Computed values

crystalline InP (F-43m) containing 6.25 Sc_In impurities per hundred In sites (1.2×10²¹ cm⁻³), periodic array of neutral dopants, at the undoped r2SCAN+rVV10 lattice, no spin-orbit coupling
functional: TASK on r2SCAN geometries
remark: not checked against measurements
no. of free carriers per dopant (host conduction or valence band): 0.00

β-Ga2O3 (space group C2/m) doped with 3.2×10²¹ cm⁻³ V (8.33% substitution on the Ga sublattice), periodic array of neutral dopants, site beside 6 O, at the undoped r2SCAN lattice, no spin-orbit coupling
functional: TASK on r2SCAN geometries
remark: not checked against measurements; one dopant per cell can't show mixed charge states
no. of free carriers per dopant (host conduction or valence band): 0.00

4H-SiC (P63mc) with Bi on 0.781% of the Si sites (3.8×10²⁰ cm⁻³), periodic array of neutral dopants, site beside 4 C (quasi-cubic), at the undoped r2SCAN lattice, site symmetry 3m, no spin-orbit coupling
functional: r2SCAN
remark: not checked against measurements; another form is close in energy, and other methods may prefer it; one dopant per cell can't show mixed charge states
no. of free carriers per dopant (host conduction or valence band): 0.00

2H-MoS2 (P63/mmc) with O on 1% of the S sites (3.7×10²⁰ cm⁻³), bulk layered crystal, periodic array of neutral dopants, at the undoped r2SCAN+rVV10 lattice, no spin-orbit coupling
functional: r2SCAN on r2SCAN+rVV10 geometries
remark: not checked against measurements
no. of free carriers per dopant (host conduction or valence band): 0.00

2H-WSe2 (P63/mmc) substitutionally doped with osmium to 6.7×10²⁰ cm⁻³ (4.17% of the tungsten sites), bulk layered crystal, periodic array of neutral dopants, at the undoped r2SCAN+rVV10 lattice, site symmetry mm2, no spin-orbit coupling
functional: HSE06 on r2SCAN+rVV10 geometries
remark: not checked against measurements; one dopant per cell can't show mixed charge states
no. of free carriers per dopant (host conduction or valence band): 0.00

4H-SiC (P63mc) with Cd on 1.56% of the C sites (7.6×10²⁰ cm⁻³), periodic array of neutral dopants, site beside 4 Si (hexagonal), at the undoped r2SCAN lattice, site symmetry 3m, no spin-orbit coupling
functional: r2SCAN
remark: not checked against measurements; one dopant per cell can't show mixed charge states
no. of free carriers per dopant (host conduction or valence band): 0.00

crystalline BP (F-43m) containing 6.25 O_P impurities per hundred P sites (2.7×10²¹ cm⁻³), periodic array of neutral dopants, at the undoped r2SCAN lattice, site symmetry 3m, no spin-orbit coupling
functional: LAK on r2SCAN geometries
remark: not checked against measurements; one dopant per cell can't show mixed charge states
no. of free carriers per dopant (host conduction or valence band): 0.00

2H-MoTe2 (P63/mmc) substitutionally doped with oxygen to 2.6×10²⁰ cm⁻³ (1% of the tellurium sites), bulk layered crystal, periodic array of neutral dopants, at the undoped r2SCAN+rVV10 lattice, no spin-orbit coupling
functional: r2SCAN on r2SCAN+rVV10 geometries
remark: not checked against measurements
no. of free carriers per dopant (host conduction or valence band): 0.00